Q: What does DFT-HSE06 give for CaGa2Sb in P4/mmm?
A: The electronic DOS in a window of about ±0.2 eV centered on the Fermi energy is 0.377 states/eV per atom.

Task: estimate the OFR2 result for Tl5CuO2Te in P4/mmm.
Answer: electronic DOS in a window of about ±0.2 eV centered on the Fermi energy 0.315 states/eV per atom